First-principles data

[r2SCAN+rVV10] Ba4AsBr5 [Immm, #71]: density = 4.29 g cm⁻³, decomposition energy ΔE_d (compound minus competing phases) = 50 meV per atom, atomisation energy per atom = 4.18 eV per atom